We ran r2SCAN-D4//ωB97X-D3(BJ) on the ligand redistribution CuCl(g) + SiH2Cl2(g) → CuH(g) + SiHCl3(g) (remark: not checked against measurements) and found that its Δ_rH(298 K) is 15.0 kJ mol⁻¹.

We ran PBE0-D3(BJ) on the gas-phase reaction NbCl5 + HF → NbFCl4 + HCl (remark: not checked against measurements) and found that its ΔH_rxn at 298 K is -19.2 kJ mol⁻¹ and its reaction entropy at 298 K and 1 bar is 10 J/(mol K).

We ran CCSD(T)//PBE0-D3(BJ) on the gas-phase reaction POF3 → PF2O + F (remark: not checked against measurements) and found that its Δ_rH(298 K) is 594.2 kJ mol⁻¹.

We ran PBE0-D3(BJ) on the gas-phase reaction HiPr-amd → CH3CH(CH3)NHC(CH3)NH + CH3CHCH2 (HiPr-amd: N,N'-diisopropylacetamidine) (remark: not checked against measurements) and found that its Δ_rH(298 K) is 82.9 kJ mol⁻¹ and its reaction entropy at 298 K and 1 bar is 182 J/(mol K).

We ran PBE0-D3(BJ)//ωB97X-D3(BJ) on the gas-phase ligand exchange NbCl5 + SiH2Cl2 → NbHCl4 + SiHCl3 (remark: not checked against measurements) and found that its Δ_rH(298 K) is 8.7 kJ mol⁻¹.

We ran ωB97M-V//ωB97X-D3(BJ) on the insertion reaction RuOF4 + SiH2 → RuO(SiH2F)F3 in the gas phase (remark: this method missed its lab check on transition metals' reaction enthalpies; a species has a lower, rearranged form) and found that its Δ_rH(298 K) is -454.7 kJ mol⁻¹, its ΔG of reaction at 100 °C and 1 bar is -402.8 kJ mol⁻¹, its ΔG of reaction at 200 °C and 1 bar is -388.2 kJ mol⁻¹, its ΔG of reaction at 300 °C and 1 bar is -373.7 kJ mol⁻¹ and its ΔG of reaction at 400 °C and 1 bar is -359.2 kJ mol⁻¹.

We ran r2SCAN+rVV10//PBE0-D3(BJ) on the gas-phase reaction AlH(N(CH3)2)2 → AlH2(N(CH3)2) + CH3NCH2 (remark: the same calculation in ωB97M-V missed its lab check) and found that its Δ_rH(298 K) is 175.5 kJ mol⁻¹.

When the gas-phase reaction BH2(OEt) → BH + EtOH is calculated with ωB97M-V//PBE0-D3(BJ) (remark: not checked against measurements), the ΔH_rxn at 298 K is 500.0 kJ mol⁻¹, the Δ_rG (298 K, 1 bar) is 459 kJ mol⁻¹, the Δ_rG (500 K, 1 bar) is 429 kJ mol⁻¹ and the Δ_rG (700 K, 1 bar) is 399 kJ mol⁻¹.

We ran r2SCAN-D4//ωB97X-D3(BJ) on the gas-phase reaction of Ni(PF3)3 with HI giving the oxidative-addition product NiHI(PF3)3 (remark: the same calculation in ωB97M-V missed its lab check on transition metals' reaction enthalpies; the path may end in a higher isomer of the product) and found that its Δ_rH(298 K) is -94.2 kJ mol⁻¹.

We ran r2SCAN+rVV10//PBE0-D3(BJ) on the gas-phase reaction CHCCHCHCHO → CHCCHCHCO + H and found that its Δ_rH(298 K) is 317.7 kJ mol⁻¹.

When the gas-phase reaction Al(N(CH3)2)3 → Al(CH3NCH2)(N(CH3)2)2 + H is calculated with CCSD(T)//PBE0-D3(BJ) (remark: not checked against measurements), the Δ_rH(298 K) is 378.9 kJ mol⁻¹.

We ran PBE0-D3(BJ)//ωB97X-D3(BJ) on the insertion reaction CrO2Cl2 + SiH2 → CrO2(SiH2Cl)Cl in the gas phase (remark: the same calculation in ωB97M-V missed its lab check on transition metals' reaction enthalpies; a species has a lower, rearranged form) and found that its Δ_rH(298 K) is -287.7 kJ mol⁻¹.

We ran ωB97M-V//ωB97X-D3(BJ) on the gas-phase reaction MoO2Br2 + SiF(OH)(OSiH3)2 → MoO(OSiF(OSiH3)2)(OH)Br2 (second reactant: a molecular model of a silanol beside a fluoride; surface modeled: silica) (remark: not checked against measurements) and found that its Δ_rH(298 K) is -21.5 kJ mol⁻¹, its ΔG of reaction at 100 °C and 1 bar is 61.4 kJ mol⁻¹, its ΔG of reaction at 200 °C and 1 bar is 83.4 kJ mol⁻¹, its ΔG of reaction at 300 °C and 1 bar is 105.2 kJ mol⁻¹ and its ΔG of reaction at 400 °C and 1 bar is 126.7 kJ mol⁻¹.

When the gas-phase abstraction Al(CH3CH(CH3)O)(CH3)2 + OH → Al(CH3CH(CH3)O)(CH2)(CH3) + H2O is calculated with PW6B95-D3(BJ)//ωB97X-D3(BJ), the Δ_rH(298 K) is -73.8 kJ mol⁻¹.

When the gas-phase reaction TeF2 + NH3 → TeF(NH2) + HF is calculated with CCSD(T)//PBE0-D3(BJ) (remark: not checked against measurements), the ΔH_rxn at 298 K is -17.0 kJ mol⁻¹.

When the gas-phase reaction Al(dmap)Cl2 → Al(dmap)Cl + Cl (dmap: 1-dimethylamino-2-propoxide) is calculated with r2SCAN-D4//PBE0-D3(BJ) (remark: not checked against measurements), the Δ_rH(298 K) is 516.7 kJ mol⁻¹.

We ran r2SCAN-D4//PBE0-D3(BJ) on the gas-phase reaction ZnH(OiPr) → ZnH2 + Me2CO (remark: not checked against measurements) and found that its ΔH_rxn at 298 K is 96.5 kJ mol⁻¹.

When the ligand redistribution RhCl(PF3)2(g) + AlH3(g) → RhH(PF3)2(g) + AlH2Cl(g) is calculated with PW6B95-D3(BJ)//ωB97X-D3(BJ) (remark: not checked against measurements), the Δ_rH(298 K) is -67.2 kJ mol⁻¹.

When the gas-phase reaction AlCl2(NHEt) → AlHCl2 + HN=CHMe is calculated with CCSD(T)//PBE0-D3(BJ) (remark: not checked against measurements), the ΔH_rxn at 298 K is 179.1 kJ mol⁻¹.

When the gas-phase reaction Al(N(CH3)2)2(CH3O) → AlH(N(CH3)2)2 + HCHO is calculated with ωB97M-V//PBE0-D3(BJ) (remark: not checked against measurements), the Δ_rH(298 K) is 207.7 kJ mol⁻¹.

We ran PBE0-D3(BJ) on the gas-phase reaction Pt(hfac)2 + H2O → Pt(OH)(hfac) + Hhfac (hfac: hexafluoroacetylacetonato) (remark: not checked against measurements) and found that its ΔH_rxn at 298 K is 213.8 kJ mol⁻¹ and its reaction entropy at 298 K and 1 bar is 85 J/(mol K).

We ran PBE0-D3(BJ)//ωB97X-D3(BJ) on gas-phase silyl group transfer between Rh(CH2CHCH2)(CO)2 and Si2H6 producing Rh(SiH3)(CO)2 and SiH3CH2CHCH2 (remark: not checked against measurements) and found that its Δ_rH(298 K) is 63.7 kJ mol⁻¹.

We ran r2SCAN-D4//PBE0-D3(BJ) on the gas-phase reaction Al(EtCp)(CH3)2 → Al(EtCp) + C2H6 (remark: not checked against measurements) and found that its Δ_rH(298 K) is 69.3 kJ mol⁻¹.

When the ligand redistribution Hf(CH3O)4(g) + Si2H6(g) → HfH(CH3O)3(g) + CH3OSiH2SiH3(g) is calculated with PBE0-D3(BJ)//ωB97X-D3(BJ) (remark: not checked against measurements), the Δ_rH(298 K) is 82.7 kJ mol⁻¹.

We ran ωB97M-V//ωB97X-D3(BJ) on the gas-phase reaction Hf(CH3O)3Cp + Si(OH)(NH2)3 → Hf(OSi(NH2)3)(CH3O)3 + CpH (second reactant: a molecular model of a silanol on nitride; surface modeled: silicon nitride) (remark: not checked against measurements; the new group bends back onto the metal, which a surface may not allow) and found that its Δ_rH(298 K) is -22.0 kJ mol⁻¹, its ΔG of reaction at 100 °C and 1 bar is -15.8 kJ mol⁻¹, its ΔG of reaction at 200 °C and 1 bar is -13.5 kJ mol⁻¹, its ΔG of reaction at 300 °C and 1 bar is -11.0 kJ mol⁻¹ and its ΔG of reaction at 400 °C and 1 bar is -8.4 kJ mol⁻¹.

When the gas-phase reaction HfBr4 + NH3 → HfBr3(NH2) + HBr is calculated with PBE0-D3(BJ) (remark: not checked against measurements), the ΔH_rxn at 298 K is 75.7 kJ mol⁻¹ and the reaction entropy at 298 K and 1 bar is 35 J/(mol K).

We ran r2SCAN-D4//ωB97X-D3(BJ) on the gas-phase ligand exchange TiBr4 + SiH2I2 → TiBr3I + SiH2BrI (remark: not checked against measurements) and found that its Δ_rH(298 K) is 1.2 kJ mol⁻¹.

When the gas-phase ligand exchange TaF5 + Si2H6 → TaHF4 + SiH3SiH2F is calculated with CCSD(T)//ωB97X-D3(BJ) (remark: not checked against measurements), the Δ_rH(298 K) is 54.8 kJ mol⁻¹.

When the gas-phase ligand exchange NiCl2 + BH3 → NiHCl + BH2Cl is calculated with PBE0-D3(BJ)//ωB97X-D3(BJ) (remark: not checked against measurements), the Δ_rH(298 K) is 42.7 kJ mol⁻¹.

When the gas-phase reaction of CuCl with SiH2Cl2 giving the oxidative-addition product CuH(SiHCl2)Cl is calculated with PBE0-D3(BJ)//ωB97X-D3(BJ) (remark: the same calculation in ωB97M-V missed its lab check on transition metals' reaction enthalpies; a species has a lower, rearranged form; the path may end in a higher isomer of the product; a species is a high-lying triplet, not what would really form), the Δ_rH(298 K) is 173.0 kJ mol⁻¹.

We ran CCSD(T)//ωB97X-D3(BJ) on the gas-phase reaction NH3 + cyclo[OSiH2OSiH2OSiH2] → NH2SiH2OSiH2OSiH2OH (second reactant: a molecular model of a siloxane ring of three Si; surface modeled: silica) (remark: not checked against measurements) and found that its Δ_rH(298 K) is 23.9 kJ mol⁻¹.

We ran r2SCAN-D4//PBE0-D3(BJ) on the gas-phase reaction BCl2(NEtMe) → BHCl2 + MeN=CHMe (remark: not checked against measurements) and found that its ΔH_rxn at 298 K is 209.6 kJ mol⁻¹.